Task: estimate the DFT-PBEsol result for the complex formed by N on the Se site and a vacancy on the Se sublattice (NSe–VSe) in 2H-WSe2 (C_3v-symmetric center with charge +1, 2H host at measured lattice parameters).
Answer: average N–W bond length over 3 bonds to the defect N 1.947 angstrom

Task: estimate the r²SCAN on HSE06 geometries result for Ni on the Si site (NiSi) in zinc-blende SiGe in F-43m (an ordered alloy, charge -1, spin 1/2, about Cs symmetry, nucleus: Ge with 1 Ni at 2.35 Å and 3 Si at 2.39 to 2.44 Å, 2.35 Å from the atom with the most spin, mean of 2 alike) (remark: not the lowest state that a search found; not HSE06's ground state; the isotropic part lacks core polarization).
Answer: isotropic ⁷³Ge hyperfine constant -50.7 MHz and ⁷³Ge axial hyperfine parameter b (defined by A∥ = a + 2b) -3.46 MHz

Task: estimate the ωB97M-V/SMD//B3LYP-D4 result for HF-induced Si–Si bond scission in the silicon model cluster Si(OH)3–SiH2SiH3 in the aqueous phase (3 additional explicit water molecules, 1 M etchant, associative mechanism) (remark: this method missed its lab check).
Answer: Gibbs free energy of the reactant complex relative to the separated reactants at 25 °C 19.9 kJ/mol, first transition-state free energy referenced to the reactants at infinite separation (silicon–fluorine bond formation, 25 °C) 50.9 kJ/mol, relative Gibbs energy of intermediate 1 (adduct, 25 °C, separated reactants = 0) 35.8 kJ/mol, ΔG_TS2 (Si-Si breaking, T = 25 °C, relative to the free reactants) 64.8 kJ/mol, free energy of intermediate 2, with the bond cleaved and a new group on the centre, relative to the isolated reactants at 25 °C 45.7 kJ/mol and ΔG(TS3, 2 H transfers) vs. separated reactants at 25 °C 49.0 kJ/mol

Task: estimate the BEEF-vdW on rev-vdW-DF2 geometries result for an ordered monolayer of the phosphonic acid C11H25O4P (R-PO(OH)2 → RPO3H* + ½ H2, R = 11-hydroxyundecyl) on bare Pt(111) (remark: not checked against measurements; a small difference, which magnifies errors; at one density or more, includes a rearrangement of the surface).
Answer: grafting energy per additional molecule between grafting densities of 4.28 and 5.00 nm⁻² (negative = favourable) 0.5 eV

Q: What does r²SCAN+rVV10 give for an unsupported 6-cation-layer (001) slab cleaved from ferroelectric o-Hf0.5Zr0.5O2 (Pca21) (P along c, Hf and Zr in alternate planes, 1×2 periodicity, 2 OH⁻ on the positive polar surface and 2 H⁺ on the negative polar surface, doping 2 Sm_Hf and 1 V_O per 53 Å², dopant sites in the top cation layer of the positive polar surface) (remark: not checked against measurements; includes a lasting rearrangement of the host; sensitive to the arrangement of H)?
A: The change in vacuum-level discontinuity on dopant incorporation (surface with positive polarization charge minus surface with negative polarization charge) is -0.27 eV.

Task: estimate the DFT-r2SCAN result for C on Ga's site at the As core of the Frank partial of vacancy type in GaAs in F-43m (1/3⟨111⟩ partial dislocation, line along ⟨110⟩, fault in the (111) plane, core configuration of lowest energy found, periodic images of the defect 16.0 Å apart along the line) (remark: this method missed its lab check in Si; the clean core has a lower form, which was corrected for).
Answer: Eb to the dislocation (Eb > 0 attractive), EF − E_VBM = 0.09 eV 1.03 eV and Eb to the dislocation (Eb > 0 attractive), EF − E_VBM = 0.85 eV 1.69 eV

Task: estimate the PBE0-D3(BJ)//ωB97X-D3(BJ) result for the gas-phase ion-pair formation e⁻ + WHEt5 → WEt5⁺ + H⁻ + e⁻ (remark: not checked against measurements).
Answer: thermochemical reaction threshold ΔE(0 K) 7.37 eV

Task: estimate the DD-r²SCAN result for the complex formed by Zr on the Si site and a vacancy on the O sublattice (ZrSi–VO) in α-quartz SiO2 (net magnetization 0 μB (q = 0), 1 μB (q = -1)) (remark: from an extrapolated curve; such barriers missed their lab check, and real ones can be far lower).
Answer: ΔEb for electron capture, q = 0 (classical, from potential energy curves along the configuration coordinate) 0.25 eV

Q: What does harmonic transition-state theory on RPBE//rev-vdW-DF2 give for the dissociation step *CH2C → *CH2 + *C on the (100) facet of Ir?
A: The log10 kf(200 °C) in s⁻¹ is -1.5, the log10 kf(300 °C) in s⁻¹ is 1.1, the log10 kf(400 °C) in s⁻¹ is 2.9 and the log10 of the backward rate constant in site⁻¹ s⁻¹ at 300 °C and unit coverages is -0.1.

Task: estimate the r²SCAN-D4/SMD//B3LYP-D4 result for Si–Si bond breaking in SiF3–SiF3 by the F⁻ ion in aqueous medium, a molecular cluster model of silicon (3 additional explicit water molecules, 1 M etchant, associative mechanism) (remark: this method missed its lab check).
Answer: relative Gibbs energy of intermediate 4 with respect to the separated reactants, with the bond broken and a new group attached to the center, at 25 °C -30.4 kJ/mol and relative free energy of the product complex (PC) at 25 °C, with the sum of the isolated reactants set to zero -166.3 kJ/mol

Q: What does PBEsol ΔSCF on r²SCAN+rVV10 geometries give for a C atom (bonded to 3 H and N; C-N 1.45 Å; one of 7 alike) of intact adsorbed Hf(NMe2)4 on bare monoclinic-phase HfO2 (-111) substrate (surface coverage 0.76 nm⁻²) (remark: not checked against measurements)?
A: The C 1s CLS referenced to C bonded to 3 H and N in free Hf(NMe2)4, average of 8 like atoms is -0.42 eV.

Task: estimate the r²SCAN + T-matrix and Boltzmann transport result for a Si interstitial defect (Si_i) in β-Ga2O3 (+4 charge state, 1 × 10²⁰ defects per cm³, at 300 K within the relaxation time approximation, excluding scattering by free carriers) (remark: this method missed its lab check on dopants that give free carriers; the defect's scattering is probably a little low; rough, as a distortion around the defect is nearly unstable).
Answer: frequency at which the cumulative κL reaches 50% of its total 2.1 THz and phonon mean free path (MFP) at which cumulative κ reaches 50% of the total 35 nm

Q: What does rev-vdW-DF2 give for AlH(CH3)* on Al/Sc-terminated Al3Sc(111) precovered with 8.6 CH3/nm² (A = 1.16 nm²) (remark: the layer rearranges into a higher form than its reference, and a lower one may exist)?
A: The shortest Al_ads–Al_surf distance is 2.57 angstrom, the smallest bond length between Al of the adsorbate and Sc of the surface is 2.72 angstrom, the smallest bond length between H of the adsorbate and Sc of the surface is 1.99 angstrom, the internal Al-C bond length of the adsorbate is 1.97 angstrom, the internal C-H bond length of the adsorbate is 1.10 angstrom and the internal Al-H bond length of the adsorbate is 1.67 angstrom.

Q: What does r²SCAN+rVV10 give for the ligand transfer F* + SiCl(CH3)3 → Cl* + SiF(CH3)3, which hands Cl to a top In atom (originally bonded to 6 F) on (01-12) surface of InF3 (cell area 1.17 nm²)?
A: The length of the Cl–In bond formed in the reaction, in the product geometry is 2.55 angstrom.

Task: estimate the DFT-r2SCAN result for Ag segregant at the Ti-terminated Ir(111)/TiN(111) coincidence interface (A = 1.02 nm² per solute, coincidence lattice of 16:13 surface meshes, azimuthal rotation 13.9°, TiN strained by 0.8% and 0.8%) (remark: not checked against measurements; an idealized interface, with no sites tried inside the TiN; the conductor would break within itself first).
Answer: fracture-surface segregation energy of a solute in Ir, from a bulk substitutional site to the Ir fracture surface, negative if bound -1.45 eV

Task: estimate the r²SCAN+rVV10//rev-vdW-DF2 result for the reaction Sc(Me-amd)(Cp)* → Sc(Me-amd)* + (Cp)* on Sc/Si-terminated ScSi(010) (axes c < a < b) (Me-amd: N,N'-dimethylacetamidinate) (remark: this method puts whole depositions too far uphill).
Answer: reaction energy for separately adsorbed reactants and products 1.19 eV

Task: estimate the DFT-r2SCAN result for O on P's site at the In core of the 90° Shockley partial in InP in F-43m (Burgers vector 1/6⟨112⟩, line along ⟨110⟩, glide plane (111), core structure: glide set, with the double-period reconstruction, one defect per 16.7 Å of line).
Answer: nearest-neighbour distance of O in the bulk, charge state +1 2.35 angstrom and Löwdin partial charge of O in the bulk for the +1 charge state -0.72 e

Task: estimate the DD-PBE0 on HSE06 geometries result for the complex formed by Si on the Zr site and Si on the Zr site (SiZr–SiZr) in baddeleyite (ZrO2) (charge -1, spin 1/2, about C1 symmetry, nucleus: Zr with 7 O at 2.08 to 2.46 Å, with the most spin) (remark: hardly checked against measurements for such a metal; this charge is never the stable one; the orbital term is left out, and may be large; the isotropic part lacks core polarization).
Answer: anisotropic component (A∥ − A_iso)/2 of the ⁹¹Zr hyperfine tensor -10.4 MHz

Task: estimate the DD-r²SCAN result for N on the S site (NS) in zinc-blende ZnS (net magnetization 0 μB (q = +1), 1 μB (q = 0)) (remark: it has rearranged away from the named sites; one vibration describes it poorly; from an extrapolated curve; such values missed their lab check).
Answer: HR factor, q = +1, starting at the q = 0 geometry 21

Q: What does r²SCAN+rVV10 give for an N atom (bonded to 2 C and Ta, and to Si of the surface; N-C 1.49 to 1.50 Å, N-Ta 2.25 Å, N-surface Si 1.87 Å) of intact adsorbed Ta(NMe2)5 on bare (0001) face of beta-Si3N4 (surface coverage 0.67 nm⁻²) (remark: the surface is metastable, as it has a lower form; at best metastable, as a reacted form is lower)?
A: The z coordinate relative to the highest non-hydrogen atom of the slab without adsorbate is 1.5 angstrom.

Task: estimate the r²SCAN+rVV10 on rescaled rev-vdW-DF2 geometries result for substitutional Ir at the Si site 3.0 Å below the Co/Si-terminated CoSi(100) surface (remark: the same calculation in rev-vdW-DF2 missed its lab check on pure metals; the slab may have a lower magnetic state; the clean slab may be magnetic).
Answer: E_f(Ir_Si) with respect to solid Ir and Si 2.67 eV

Q: What does BEEF-vdW on rev-vdW-DF2 geometries give for an ordered monolayer of the alkene C6H12 (Si-H* + R-CH=CH2 → Si-CH2CH2R*, R = butyl) on Si(110), with one H on each top Si atom (4.79 molecules per nm², 2 per cell) (remark: this kind of calculation missed its lab check; such changes were mostly too negative)?
A: The ΔWF upon coating (vacuum-level offset, band bending not included) is -0.68 eV.

Task: estimate the binary-encounter-Bethe (BEB) theory on G0W0 levels//ωB97X-D3(BJ) result for gaseous TeHF (name: fluorohydridotellurium) (remark: not checked against measurements).
Answer: electron-impact TICS at 70 eV 6.41 Å², electron-impact TICS at 100 eV 6.17 Å², electron-impact TICS at 200 eV 4.87 Å², electron-impact TICS at 500 eV 2.87 Å² and electron-impact TICS at 1000 eV 1.74 Å²

Q: What does TASK on r²SCAN geometries give for InSb (F-43m) with Si on 6.25% of the In sites (9.0×10²⁰ cm⁻³) (periodic array of neutral dopants, at the undoped r2SCAN+rVV10 lattice, no spin-orbit coupling) (remark: the same calculation in HSE06 missed its lab check; the sampled k-points may miss some valleys)?
A: The upward shift of the absorption onset energy (pristine host, same electron density, uniform neutralising background) is 1.194 eV, the optical mass m_opt with the donors replaced by host atoms and jellium at the same free-electron count is 0.213 m₀ and the intraband plasma frequency of the pure host at equal electron doping with a homogeneous neutralizing background is 2.41 eV.